| Crystal | Theory | Remark | Result |
|---|---|---|---|
| Tc on amorphous ZrO2 | r2SCAN meta-GGA | a learned potential made the glass | vacuum work function of the electrode cleaved from the insulator 4.25 eV; work per unit area to separate the interface without relaxation 2.84 J m-2 |
| R-3m GeSb2Te4(0001) on C2/m In2Ge2O7(010) | r2SCAN+rVV10 with HSE06 band edges | - | valence band offset ΔEv (positive if lower in In₂Ge₂O₇) 2.78 eV; conduction band offset ΔEc (positive if lower in In₂Ge₂O₇) -0.868 eV |
| Rh (111)/monolayer ZrSe₃ | r2SCAN+rVV10 | the sheet didn't stay whole | energy per unit area to separate the interface into unrelaxed slabs 2.11 J m-2; sheet-to-surface distance 2.25 Å; contact work function 5.24 eV; vacuum level shift on adding the 2D layer -0.282 eV |
| Hf (0001)/Cu₂CdGeSe₄ (001) | r2SCAN+rVV10 with HSE06 band edges | this method failed a lab check: a barrier's change between two metals on one substrate | Schottky barrier height for electrons 0.107 eV; Schottky barrier height for holes 0.721 eV |